compound  symmetry  case  functional  remark  result  measured
monoclinic Mo4S4Se3Te  Pm, #6  -  DFT-r2SCAN  -  hole effective mass (harmonic mean over directions) 0.963 m0  -
YInAlN3  P21  +3.6% shear strain between [100] and [010]  DFT-PBE  doubtful  hole effective mass (harmonic mean over directions) 1.907 m0  -
monoclinic Ge2BiSb3Te8  Pm, #6  ε_biax = -1% in the (001) plane  rev-vdW-DF2  doubtful: the gap is so narrow that the bands may be inverted  hole effective mass (harmonic mean over directions) 0.412 m0  -
monoclinic ordered Mg0.5Zn0.5O  Pm, #6  ε_biax = -1% in the (010) plane  DFT-PBE  -  hole effective mass (harmonic mean over directions) 0.974 m0; ΔE vs. the undeformed cell 1.113 meV/atom; average in-plane stress (tensile positive) -1.402 GPa  -
rhombohedral InScGaAlSe6  R3, #146  -  SCAN  doubtful  hole effective mass (harmonic mean over directions) 0.711 m0  -
monoclinic Ge2WO5  C2/m, #12  -  DFT-PBEsol  -  hole effective mass (harmonic mean over directions) 2.737 m0  -
HCl  I4mm  at 3 GPa  r2SCAN+D3(BJ)  -  hole effective mass (harmonic mean over directions) 1.068 m0  -
orthorhombic In3PAs2  Cmc21, #36  -  mBJ  -  hole effective mass (harmonic mean over directions) 0.187 m0  -
orthorhombic Si2As2O  Cmc21, #36  -  DFT-PBEsol  -  hole effective mass (harmonic mean over directions) 0.618 m0  -
14H-SiC  -  +3% equibiaxial strain in (10-10), other strain components zero  DFT-PBEsol  -  hole effective mass (harmonic mean over directions) 0.664 m0; average in-plane stress (tensile positive) 15.34 GPa  SiC (6H, P63mc): hole mass = 1 m_e (p-type, Hall measurements)
orthorhombic As2SiO5  Cmc21, #36  -  DFT-PBE  -  hole effective mass (harmonic mean over directions) 2.572 m0  -
rhombohedral MgSiN2  R3m, #160  +3% equibiaxial strain in (0001), other strain components zero  DFT-PBE  doubtful  hole effective mass (harmonic mean over directions) 0.809 m0  -
trigonal Li2CuI3  P-3m1, #164  -  DFT-PBE  -  hole effective mass (harmonic mean over directions) 0.951 m0  -
Li2TaNbO6  R3  -  vdW-DF-cx  -  hole effective mass (harmonic mean over directions) 1.978 m0  -
NaCs3H4  Pmmm  -  DFT (LDA)  doubtful  hole effective mass (harmonic mean over directions) 0.480 m0  -
monoclinic ZrTiN2O  Cm, #8  -  DFT-PBEsol  -  hole effective mass (harmonic mean over directions) 0.857 m0  -